Computed values

amorphous oxide with a metal composition of In:Ga:Zn = 1:1:2, O atom (bonded to 1 In, 1 Ga and 2 Zn; to 1 In, 1 Ga and 1 Zn without the defect; 3.52 Å from the defect) at an O vacancy (charge +2; the missing O was bonded to 1 In and 3 Zn; nearest metals Zn at 2.0 Å, Zn at 2.0 Å, Zn at 2.3 Å, In at 2.4 Å and In at 3.3 Å)
functional: DFT-r2SCAN
remark: not checked against measurements; a learned potential made the glass; includes a lasting rearrangement of the glass; without the cell's charged background, about 0.2 eV higher per unit of positive charge; with the core hole its sign may differ
O 1s binding energy shift in the initial-state approximation, relative to the O mean in the pristine film: 0.15 eV
change in the atom's initial-state O 1s binding energy on introducing the defect: 0.17 eV

the gas-phase ion-pair formation e⁻ + tBuI → tBu⁺ + I⁻ + e⁻, parent molecule: tert-butyl iodide
functional: PBE0-D3(BJ)//ωB97X-D3(BJ)
remark: not checked against measurements
reaction threshold energy from thermochemistry at 0 K: 5.97 eV

amorphous oxide with a metal composition of In:Ga:Zn = 2:1:2, O atom (bonded to 1 In, 1 Ga and 1 Zn; 2.89 Å from the defect) at an O vacancy (charge 0; the missing O was bonded to 1 In, 1 Ga and 2 Zn; nearest metals Zn at 1.6 Å, Ga at 1.8 Å, Zn at 1.8 Å, In at 2.9 Å and Zn at 3.4 Å)
functional: HSE06 on r²SCAN geometries
remark: such values missed their lab check; a learned potential made the glass
C_Q(¹⁷O): 5.18 MHz

aqueous oxidation of the Si-Si bond of SiH2-Si on an edge of a ten-atom cage cut from silicon and capped with H, as on a (100) face (a cluster model of silicon) by peracetic acid, 3 further explicit waters, etchant at 1 mol/L, one-step oxidation
functional: ωB97M-V/SMD//B3LYP-D4
remark: this method missed its lab check
gas-phase electronic energy component of the Gibbs free energy of activation at 25 °C: 131.1 kJ mol⁻¹
continuum solvation term of the activation Gibbs energy ΔG‡ at 25 °C: -60.6 kJ mol⁻¹
vibrational zero-point term in the activation Gibbs energy at T = 25 °C: -1.4 kJ mol⁻¹
thermal enthalpy term ΔH‡_therm of the Gibbs energy of activation at 25 °C: 3.1 kJ mol⁻¹
entropic contribution (−TΔS‡) to the Gibbs free energy of activation at 25 °C: 48.4 kJ mol⁻¹

amorphous HfO₂ surface with an OH density of 6.7 nm⁻², reaction CH3O3S* + H2O → MeSO3H + OH* at a full inhibitor layer of methanesulfonic acid (bound by MeSO3H + OH* → CH3SO3* + H2O; 4.2 per nm²), 1.19 nm² cell
functional: HSE06-D3(BJ)//r²SCAN+rVV10
remark: r2SCAN+rVV10 missed its lab check on layers' densities and losses; a higher saddle may lie on the way; one patch of a glass that a learned potential made
activation energy E_a referenced to the adsorbed state: 2.54 eV
E_TS relative to the separated reactants: 1.69 eV

gaseous SiOFBr, name: bromofluorooxosilicon
functional: B2GP-PLYP-D3(BJ)//ωB97X-D3(BJ)
first vertical ionization energy: 11.52 eV
IP_ad: 10.94 eV

rhombohedral ZnInGaO₄ (R3m), As-for-In substitution, ordered model, neutral
functional: DFT-r2SCAN
off-center displacement of As: 0.19 Å

rhombohedral Pb₂ZrTiO₆ (R3m), Zn interstitial
functional: DD-RSH-CAM
remark: a lower state may be missing; this method missed its lab check on levels
ZPL position for hole capture by a center of charge +1: 3.16 eV
relaxation energy E_rel (hole capture, initial charge +1): 1.01 eV
mean phonon energy ħω for hole capture at q = +1: 77 meV
ΔE_b (classical, nonradiative hole capture, q = +1): 1.14 eV
luminescence peak if a centre of charge +1 captures a hole radiatively: 2.15 eV
full width at half maximum of the emission band at 300 K for hole capture at charge +1: 0.69 eV

cubic RuSi (Pm3̄m), Ru lattice sites left vacant at random, 11.8 per 100 lattice sites, or 24% of the Ru sites, atoms at rest, averaged over directions
functional: LDA + Kubo-Greenwood on PBEsol geometries
remark: not checked against measurements; over 15% unsure, as the sampled cells differ
residual resistivity ρ_0: 104 uOhm cm
residual resistivity per unit defect concentration: 8.8 μΩ cm per % of sites

interstitial H near the interface of SiO2 on Si0.75Ge0.25(001) strained to Si, 8.3 Å into the Si0.75Ge0.25 from interface 1, bonded to 1 Ge + 1 Si at charge +1, bonded to 1 Si at charge -1
functional: DFT-HSE06
remark: one site in one model; this method missed its lab check
(+1/-1) charge transition level above the VBM of Si₀.₇₅Ge₀.₂₅: 0.46 eV
conduction band minimum of Si₀.₇₅Ge₀.₂₅ minus the (+1/-1) charge transition level: 0.46 eV
defect level (+1/-1) above E_V of a-SiO₂: 4.17 eV
(+1/-1) charge transition level below the CBM of amorphous SiO₂: 3.30 eV

amorphous oxide with a metal composition of In:Ga:Zn = 1:3:6, O atom (bonded to 2 In and 2 Zn; 3.80 Å from the defect) at interstitial H (charge +1; as a hydroxyl; nearest metals Zn at 2.4 Å, Zn at 2.5 Å, Zn at 2.7 Å, Ga at 2.9 Å and In at 2.9 Å)
functional: DFT-r2SCAN
remark: not checked against measurements; a learned potential made the glass; without the cell's charged background, about 0.2 eV higher per unit of positive charge; with the core hole its sign may differ
O 1s binding energy shift in the initial-state approximation, relative to the O mean in the pristine film: 0.04 eV
change in the atom's initial-state O 1s binding energy on introducing the defect: 0.10 eV

gas-phase reaction Ru(MeCp)2 → Ru(MeCp) + MeCp
functional: a collision-limit estimate on ωB97M(2)//PBE0-D3(BJ) with Lindemann falloff
remark: not checked against measurements; far from the other functionals
log10 of an upper bound on the rate constant in s⁻¹ at 300 °C, in 100 Pa of N₂: -34.7

clean Cu(111) surface, reaction SiMe2(tBu)(NMe2) → C8H20NSi* + H* (by C-H scission; SiMe2(tBu)(NMe2) = (tert-butyl)(dimethylamino)dimethylsilane), 0.88 nm² cell
functional: RPBE//r²SCAN+rVV10
remark: not checked against measurements
reaction energy to the adsorbed products, relative to the separated reactants: 1.67 eV

bare Ru(0001), surface Ru atom (bonded to 9 Ru, and to C of the adsorbate; level with the adsorbate-free surface's top heavy atom) beside intact adsorbed benzaldehyde, coverage 0.99 per nm²
functional: PBEsol ΔSCF on r²SCAN+rVV10 geometries
remark: its lab check passed, but had no case like this
Ru 3d5/2 binding energy (referenced to the Fermi level, calibrated to one measured line): 279.73 eV
Ru 3d5/2 binding energy shift relative to the substrate peak: -0.27 eV

reaction RhO(chd)* → Rh(chd)* + O* on Rh(211), chd: 1,3-cyclohexadiene
functional: optB88-vdW//rev-vdW-DF2
remark: the same calculation in rev-vdW-DF2 missed its lab check
activation barrier relative to the adsorbed reactant: 0.13 eV

silicon (100)-(2×1) surface, dimer dangling bonds each saturated by one H, reaction Si-H* + Sn(NMe2)4 → Si-Sn(NMe2)3* + HNMe2 (ligand exchange on a hydrogen-ended surface), 1.18 nm² cell
functional: r²SCAN+rVV10
zero-point vibrational contribution to the activation energy out of the adsorbed precursor state: -0.04 eV
ZPE(TS) − ZPE(separated reactants): -0.02 eV
zero-point correction to E_ads before reaction: 0.02 eV
ZPE correction to the reaction energy, separated reactants → separated products: 0.09 eV

2H-MoS2 (P63/mmc), In on Mo's site
functional: r²SCAN+rVV10
remark: this charge state isn't settled
nearest-neighbor In-S distance (charge state -1): 2.55 Å
Δr(In) from the lattice site, q = -1: 0.04 Å

self-standing TiO₂(001) film of 6 cationic layers derived from the bulk brookite structure, indexed on a 9.2 × 5.4 × 5.1 Å cell, with 3 H2O taken up on each face per 50 Å² cell
functional: r²SCAN+rVV10
remark: not checked against measurements
mean d(M–OH) for surface OH bonded to 2 cations: 2.07 Å
average Bader charge of surface OH bonded to 2 cations: -0.64 e
mean cation–H₂O bond distance for 1-fold coordinated H₂O at the surface: 2.17 Å
mean net Bader charge of H₂O attached to 1 cation at the surface: 0.03 e

amorphous oxide with a metal composition of In:Ga:Zn = 4:1:1, In atom (bonded to 5 O; to 6 O without the defect; 3.97 Å from the defect) (the higher in coupling of 2 such) at an O vacancy (charge +2; the missing O was bonded to 2 In and 2 Ga; nearest metals Ga at 2.2 Å, In at 2.3 Å, In at 2.5 Å, Ga at 2.8 Å and Zn at 3.3 Å)
functional: DFT-r2SCAN
remark: such values missed their lab check, which had only other elements; a learned potential made the glass; includes a lasting rearrangement of the glass
QCC C_Q for In-115: 208 MHz
quadrupole asymmetry parameter η: 0.59

bcc W(110)/Cl/bcc W(110) junction with 7 Cl atoms per nm², listed from the bottom up, close-packed rows parallel
functional: PBEsol + Landauer transport
remark: the same calculation in r2SCAN missed its lab check on sharp joins of pure metals; an idealized interface; a lower structure may exist
AR: 1.40 fΩ m²
average reflection probability R: 55.6 %
areal Landauer conductance: 0.3957 ×10¹⁵ S/m²

organosilicate glass (SiCOH) with CH2 as a quarter of its bridges (modelled as Si32C16O48H32), reaction Si-C + HF → Si-F + H-C of one molecule with one Si-C bond, at one 1.87 Å bond picked for a low product, with the attacked Si bonded to 2 O and 2 C, and the leaving C to 2 H and 2 Si at angles of 107°, 111° and 116° to the bond
functional: r²SCAN on r²SCAN+rVV10 geometries
remark: not checked against measurements; the glass is a bond-switching model
ΔE(free molecule + empty glass → pre-reaction complex): -0.41 eV

gas-phase DI process e⁻ + MoCl₅(OH) → 2e⁻ + MoCl₅⁺ + OH
functional: r²SCAN-D4//ωB97X-D3(BJ)
remark: not checked against measurements
reaction threshold energy from thermochemistry at 0 K: 11.11 eV

H-terminated 4H-SiC(0001) (one H per surface Si atom), etch step (*C)3SiH + OH(g) → (*C)3Si• + H2O(g) (OH• taking H), 0.98 nm² cell
functional: rev-vdW-DF2//r²SCAN+rVV10
remark: r2SCAN+rVV10 missed its lab check on barriers; a lower path may exist; no saddle was found; on the hexagonally stacked one of this polytype's two terraces; semilocal DFT tends to lower or remove radicals' barriers
overall barrier height (greatest energy of any state above any preceding one, desorption steps included): 0.16 eV

gas-phase DI process e⁻ + ZnCl(OSiH₃) → 2e⁻ + ZnCl⁺ + SiH₃O
functional: r²SCAN-D4//ωB97X-D3(BJ)
remark: not checked against measurements
reaction threshold energy from thermochemistry at 0 K: 13.31 eV

amorphous oxide with a metal composition of In:Ga:Zn = 4:2:3, In atom (neighbours O at 2.07, 2.08, 2.11 and 2.21 Å; nearest metal In at 2.99 Å; 2.19 Å from the defect) at an O vacancy holding one H (charge 0; as H on metal; the missing O was bonded to 2 In and 1 Zn; nearest metals In at 1.8 Å, Zn at 2.0 Å, In at 2.2 Å, In at 3.5 Å and Ga at 3.5 Å)
functional: LAK on r²SCAN geometries
remark: not checked against measurements; a learned potential made the glass; it may ionize in a larger cell; the isotropic part lacks core polarization; this form is never the stable one in HSE06
¹¹⁵In Fermi contact hyperfine coupling: 1250 MHz
¹¹⁵In hyperfine coupling tensor principal component (smallest in magnitude): 1205 MHz
principal value of A(¹¹⁵In) with the second-largest magnitude: 1207 MHz
principal ¹¹⁵In hyperfine coupling constant of greatest magnitude: 1338 MHz

amorphous In-Ga oxide (In:Ga = 1:1), Ga atom (bonded to 4 O at 1.83 to 1.85 Å), defect-free, quenched sample 4
functional: DFT-r2SCAN
remark: such values missed their lab check; a learned potential made the glass
NQCC C_Q for Ga-71: 12.8 MHz
quadrupole asymmetry parameter η: 0.17

amorphous MoO₃ with 4.1 OH/nm² (model of the native oxide on Mo), reaction OH* + AcOH → OAc* + H2O (AcOH = acetic acid), 1.46 nm² cell
functional: r²SCAN+rVV10
remark: one patch of a glass that a learned potential made
Bader charge of the reacting Mo atom at the transition state: 2.78 e
Bader charge of the reacting H atom at the transition state: 0.65 e

amorphous oxide with a metal composition of In:Ga:Zn = 1:3:2, Zn atom (bonded to 4 O at 1.85 to 2.04 Å), defect-free, quenched sample 4
functional: LAK on r²SCAN geometries
remark: such values missed their lab check; a learned potential made the glass; the sign means little, as η is near 1
⁶⁷Zn quadrupole coupling constant (C_Q): -29.1 MHz

single Ar atom on freestanding 1L h-BN with one V_B defect
functional: transition-state theory on HSE06-D3(BJ) on r²SCAN+rVV10 geometries
remark: not checked against measurements; rough, by a factor of ten or more; no tunnelling
base-10 logarithm of the membrane-crossing rate per opening in s⁻¹ from the gas phase at 1 bar and 25 °C: -87.1
base-10 logarithm of the membrane-crossing rate per opening in s⁻¹ from the gas phase at 1 bar and 400 °C: -35.4

clean GaN(0001)-2×2 with Ga adatoms, neutral O atom on N's site, 1.05 nm² cell
functional: r²SCAN+rVV10
remark: the polar slab has an unscreened field
mean O–host bond length with O one atomic layer below the topmost layer: 2.04 Å
mean length of the O atom's bonds to the host (in the fourth atomic layer): 2.02 Å
average bond length between an O atom in the sixth atomic layer and its host neighbors: 2.02 Å

clean GaN(11-20), reaction H2O(g) → OH* + H* (dissociative adsorption; OH goes to the Ga atom and H to the N atom) at two bonded surface atoms (bare Ga and bare N), 1.14 nm² cell
functional: ωB97M-V//r²SCAN+rVV10
remark: not checked against measurements
adsorption energy before reaction (negative if bound): -1.51 eV
product energy referenced to the separated reactants: -1.69 eV

distorted cubic TaN(100) without adsorbates, Si atom (in C3H9Si; bonded to 3 C, and to N of the surface) of reacted SiMe3(NMe2) (split into C3H9Si (on N) and C2H6N (on Ta)), coverage 0.65 per nm²
functional: r²SCAN on r²SCAN+rVV10 geometries
remark: the thin slab distorts; the surface is metastable, as it has a lower form; other products may be lower
Bader charge on Si in the ground state: 2.83 e
Bader charge of Si with the core hole (hole charge included): 2.06 e
increase in the adsorbate's Bader electron population with the core hole (an overestimate of the charge transfer): 0.64